First-principles data

compound	space group	case	method	remark	result
a-Ta₂O₅ slab with 4.7 surface OH per nm²	-	reaction O-H* + Hf(NMe2)4 → O-Hf(NMe2)3* + HNMe2 (Hf(NMe2)4 = tetrakis(dimethylamido)hafnium) at a full inhibitor layer of trimethoxy(propyl)silane (bound by Si(nPr)(OMe)3 + H* → SiC5H13O2* + CH4O; 1.6 per nm²), less one molecule per cell,, 1.27 nm² slab cell, gas phase at 10 Pa	transition-state theory on HSE06-D3(BJ)//r2SCAN+rVV10	not checked against measurements; one patch of a glass that a learned potential made; the slab has a lower form; with estimated vibrations	E_a for desorption of the gaseous product (Arrhenius, 250 °C) 0.61 eV; log10 of the first-order rate constant for desorption of the gaseous product in s⁻¹ at 250 °C 12.4
gas-phase reaction GaMe2(nPr) → GaHMe2 + propene	-	-	r2SCAN-D4//PBE0-D3(BJ)	the same calculation in ωB97M-V missed its lab check	ΔH‡_298K for a single step 118.4 kJ/mol
disordered RuO₂ on Ru(0001) with an OH density of 3.8 nm⁻² (ruthenium native-oxide model)	-	reaction WF6 → WF5* + F* (with further changes of bonds), 1.57 nm² of surface per supercell	r2SCAN+rVV10	not checked against measurements; one patch of a glass that a learned potential made; other bonds change too	reaction energy before product desorption, relative to the separated reactants, with the surface annealed -1.54 eV
Si	-	V_{Si}–S_{Si}, charge +1, spin 1/2, about Cs symmetry, nucleus: Si with 4 Si at 2.35 to 2.36 Å, 5.92 Å from the atom with the most spin, mean of 2 alike	PBEsol on HSE06 geometries	the isotropic part lacks core polarization	²⁹Si isotropic hyperfine coupling constant -12.1 MHz; axial component b of the ²⁹Si hyperfine tensor (A∥ = a + 2b) -1.98 MHz
interstitial N₂ in an amorphous In–Ga–Zn oxide with atomic ratio In:Ga:Zn = 1:4:1	-	q = 0, uncoordinated N₂ molecule, no metal bonded to either N	DFT (r2SCAN)	a learned potential made the glass	N–N bond distance 1.093 Å; highest harmonic wavenumber of the defect with the host atoms frozen 2414 cm⁻¹; average Bader charge of those N atoms -0.03 e
an O vacancy near the interface of orthorhombic Hf0.5Zr0.5O2(100) on amorphous SiO2	-	3.3 Å into the amorphous SiO2 from interface 2, at a site bonded to 2 Si	HISS	one site in one model; the same calculation in HSE06 missed its lab check	effective correlation energy U_eff at charge state +1 -1.43 eV
free pair of neutral carbon and gallium atoms	-	in the lowest electronic state located	scalar-relativistic r2SCAN	-	HOMO energy at 0.4 Å -6.18 eV; HOMO energy at 0.45 Å -7.32 eV; HOMO energy at 0.5 Å -7.22 eV; HOMO energy at 0.6 Å -7.30 eV; HOMO energy at 0.7 Å -7.01 eV; HOMO energy at 0.8 Å -7.00 eV
the reaction CH3NH2* → CH3* + NH2* on Ru(10-15)	-	-	rev-vdW-DF2	not checked against measurements	reaction energy with each species adsorbed separately -0.94 eV
InGaZnO₄	P2/m, monoclinic	Hᵢ–V_{Ga}, cation-ordered structure, total magnetic moment 1 μB for q = +1 and 0 μB for q = 0	HISS + one-dimensional multiphonon theory with HSE06 coupling	one charge is never the lowest (negative U); other routes probably dominate; such values missed their lab check badly, and real capture can be far faster	direct non-radiative multiphonon capture cross-section for electrons at room temperature, defect initially in charge state +1 2.5e-18 cm²
bixbyite In₂O₃	-	Hᵢ–Zn_{In}, charge +1, spin 1/2, on the In site with 6 O at a mean 2.19 Å, about C1 symmetry, nucleus: In with 6 O at 2.13 to 2.29 Å, 4.79 Å from the atom with the most spin	hybrid DFT (HSE06)	the sign means little, as η is near 1	quadrupolar coupling constant C_Q of ¹¹⁵In -96.8 MHz; EFG asymmetry parameter η 0.97
YRh2Si2	I4/mmm	r2SCAN structure	DFT (r2SCAN)	-	Fermi velocity averaged over the Fermi surface 5.94 ×10⁵ m/s
oxygen vacancy in amorphous In–Zn–O (In:Zn = 1:2)	-	156-atom model no. 5, E_F = E_CBM, chemical potential from ½O₂	DD-PBE0	a learned potential made the glass; not checked against measurements	defect formation energy at the lowest-energy site, q = +2 2.61 eV; defect formation energy at the lowest-energy site, q = 0 2.33 eV